Calculated properties

## trigonal Ca3Ag2Ge (P-3m1, #164)
r2SCAN meta-GGA results
colour CIELAB (L*): 78
colour CIELAB (a*): 2
colour CIELAB (b*): 6
colour CIELAB (C*): 6